ordered AgInS0.5TeSe0.5 (space group C2) / PET-OMat-S (machine-learned potential) / bulk modulus B0 39 GPa
In2GaBAs4 (space group Pmm2), As-site S (next to 2 B), 1 in 16 / PBEsol+D3(BJ) (remark: doubtful: the moment doesn't fit the electron count, so bands are partly filled on this k-mesh) / net spin magnetization integrated over the cell 0.719 μB / maximum local spin moment 0.072 μB
Ti2Co, slab model of the (001) surface, about 10 Å thick ({100} on the underlying cubic axes), with Nb for the outermost Ti / PBEsol (remark: doubtful) / work function φ 4.5 eV
FeRh3Al2 (space group P4/mmm), Mn substituting for Fe, 1 in 4 / SOGGA / density of states N(E) averaged over approximately EF ± 0.4 eV 0.497 states/eV per atom / DOS spin polarization near EF -43.68 % / net spin magnetization integrated over the cell 17.27 μB / maximum local spin moment 3.735 μB
ordered Mg0.5Cd0.5S0.75Se0.25 (space group Cmmm), neutral Cd vacancy, 32-atom cell, from the pure elements / LDA (remark: doubtful: it includes the strain energy of another functional's geometry) / formation energy 2.6 eV
TlCNS (space group Pbcm), (010) face, 10.0 Å film / PET-MAD-S 1.6 (machine-learned potential) / surface energy 0.2 J/m2
ZrTi4NbN6 (space group P3m1), neutral Zr antisite on the Ti site (site 1 of 4), 48-atom cell / vdW-DF2 (remark: doubtful: the cells may differ in a second way, such as a distortion that only some of them made, so their differences needn't come from the stated change) / density of states N(E) averaged over approximately EF ± 0.4 eV 0.424 states/eV per atom
ordered ZnSn0.5Si0.5P2 (space group I-4), P-site Se, 1 in 16 / PBEsol / substitution energy E_sub 0.5 eV
Hf4Ni4BiSb3 (space group Fmm2) / r2SCAN (remark: doubtful: it includes the strain energy of another functional's geometry) / mixing enthalpy with respect to Pmma HfNiBi and Pmma HfNiSb -3.269 meV per atom
ZrNi4Ag (space group F-43m), neutral Ag vacancy, 24-atom cell / r2SCAN / density of states N(E) averaged over approximately EF ± 0.4 eV 0.755 states/eV per atom
BaSnS3 (space group C2/m) / mTASK / harmonic mean of the directional hole effective masses 1.307 m0 / median energy of optical excitations 7.998 eV
SnGe4STe4 (space group Cm) / PBEsol / me* 0.12 m0
In8Al2As8BiSb (space group Pm) / r2SCAN-L / mixing enthalpy with respect to R3m In4AlAs4Sb and R3m In4AlAs4Bi 0.475 meV per atom
PbCd5Se6 (space group R3), Se-site S (site 2 of 4), 1 in 24 / r2SCAN / unit cell dimension a 7.703 angstrom / lattice parameter c 21.16 angstrom / mean dopant–neighbour distance over the 4 closest atoms 2.611 angstrom / per-atom volume change ΔV/V0 -0.514 %
RhPdGa (space group I4mm) / r2SCAN+rVV10 / density of states N(E) averaged over approximately EF ± 0.4 eV 0.604 states/eV per atom
Ca3Bi2Sb (space group P-31m), neutral Bi vacancy, 36-atom cell / r2SCAN / average outward breathing displacement of the defect's nearest neighbours 0.084 angstrom / maximum host-atom displacement 0.155 angstrom